Computed values

La3Te4 (No. 220) | HSE03 | DOS within ~0.4 eV of EF: 0.658 states/eV per atom
Mg4Au2Zn (No. 166), substitutional Al impurity at the Zn site, 1 in 7 | DFT-HSE06 | DOS within ~0.4 eV of EF: 0.251 states/eV per atom
Ta2Pd3(110) slab (No. 139), 6.0 Å film | DFT-HSE06 | DOS within ~0.2 eV of EF: 0.594 states/eV per atom
chalcopyrite-type CuPN2, substitutional Pb impurity at the P site, 1 in 8 | DFT-r2SCAN | computed width of the largest electronic gap close to EF: 0.929 eV | computed gap between the highest occupied and lowest unoccupied levels: 0.000 eV
Mg2Pd4Sn3(001) slab (No. 12), 9.1 Å film | r2SCAN+SOC | DOS within ~0.2 eV of EF: 0.636 states/eV per atom
KNbO3 (Amm2), neutral Nb-on-K antisite, 30-atom cell, from the pure elements | MACE-MPA-0 (machine-learned potential) | formation energy E_f: 2.71 eV
TaCo2Al (Fm-3m), Au substituting for Co, 1 in 16 | PBEsol+DMFT | largest screened d-shell local moment in the paramagnetic phase: 0.559 μ_B | largest instantaneous d-shell magnetic moment: 1.476 μ_B
LaAuZn2(001) slab (No. 63), 13.5 Å film | BLYP | DOS within ~0.2 eV of EF: 0.736 states/eV per atom
ordered SnPtS3.5Te0.5 (No. 8), neutral Te on the Sn site (next to 5 S and 1 Te), 24-atom cell, from the pure elements | MS2 (remark: doubtful: it includes the strain energy of another functional's geometry) | formation energy E_f: 1.96 eV
InSbGeTe4 (No. 160), two-dimensional structure, 2 layers | DFT (LDA) | energy of cleavage: 0.33 J/m²
Ca4MgAg5 (No. 123), substitutional Sn impurity at the Mg site, 1 in 4 | DFT (LDA) | DOS within ~0.4 eV of EF: 0.543 states/eV per atom
SrIn2I4 (C2/m), (110) surface, 13.3 Å film | r2SCAN+D4 | VBM depth below vacuum: 5.35 eV
CaNi2F6 (C2/m) | DFT-PBEsol | strong optical absorption onset E_onset at 10 μm⁻¹: 4.981 eV | reflectivity R(λ = 589 nm): 4.268 % | RI at 589 nm: 1.510 | imaginary part of the refractive index at 589 nm: 0.098 | RI at 193 nm: 1.611 | imaginary part of the refractive index at 193 nm: 0.409
Pd5Cu2Sb (I4/mmm), (100) surface, 10.1 Å film | optPBE-vdW (remark: doubtful: it includes the strain energy of another functional's geometry) | surface energy: 1.40 J/m²
Ba2MgAsSb(100) slab (No. 36), 7.1 Å film | DFT-HSE06 | computed minimum direct band gap: 0.937 eV
NbPdSi (No. 62) | optB86b-vdW | DOS within ~0.4 eV of EF: 0.570 states/eV per atom
AmOCl (P4/nmm), neutral O vacancy, 24-atom cell | DFT-r2SCAN | total magnetization of the cell: 50 μ_B | maximum site-projected spin moment: 6.248 μ_B
Pt3AuZn2(110) slab (No. 123), 6.0 Å film | DFT-r2SCAN (remark: doubtful) | DOS within ~0.2 eV of EF: 0.374 states/eV per atom
ordered Ga0.75Al0.25Sb (No. 6), substitutional Ni impurity at the Al site, 1 in 4 | DFT-PBEsol (remark: doubtful) | total magnetization of the cell: 0.000 μ_B | maximum site-projected spin moment: 0.000 μ_B
ordered PbCd0.5Hg0.5Sn2Se4 (No. 10) | DFT-r2SCAN | DOS within ~0.4 eV of EF: 0.210 states/eV per atom
CaPd2PAs (I4mm), (100) surface, 4.2 Å film | WC | E_vac − EF: 3.72 eV
La3NiInSbS6 (P1), far pair | DFT-r2SCAN | shortest Sb–Sb distance: 4.769 Å
RuB, thin (11-20)-oriented layer, about 7 Å thick, with Fe for the outermost Ru | PBEsol+DMFT | largest screened d-shell local moment in the paramagnetic phase: 1.426 μ_B | largest instantaneous d-shell magnetic moment: 2.063 μ_B | m*/m_band: 3.303
Zn3AsBr2I (No. 6) | DFT-HSE06 | computed width of the largest electronic gap close to EF: 2.279 eV | computed gap between the highest occupied and lowest unoccupied levels: 2.279 eV
tetragonal HfO2(100) slab, 7.1 Å film | PBE0@PBE | CBM depth below vacuum: 1.22 eV; vs measured: HfO2 (phase not stated): electron affinity 2.7 eV
Hf6CoPd2(010) slab (No. 38), 13.7 Å film | HSEsol | computed E_gap: 0.00 eV
Y6In2CO (No. 225), neutral native O interstitial, 30-atom cell | vdW-DF2 | DOS within ~0.4 eV of EF: 0.451 states/eV per atom
Ti12FeCo3 (No. 12) | EAM (force field) | V/N: 16.0 Å^3/atom
Li2PbGeCl6 (R3), Sb substituting for Ge, 1 in 4 | MACE-MPA-0 (machine-learned potential) | ΔE_sub: 0.63 eV
Hf3ZrO (No. 1), neutral Zr vacancy (12-fold site), 30-atom cell | DFT-r2SCAN | mean outward NN displacement Δr around the defect: 0.000 Å | maximum change in position of a host atom: 0.085 Å
MgScHfFe(110) slab (No. 99), 4.3 Å film | DFT-HSE06 | E_vac − EF: 3.60 eV
rutile WO2(101) slab, 9.4 Å film | TASK | computed E_gap: 0.00 eV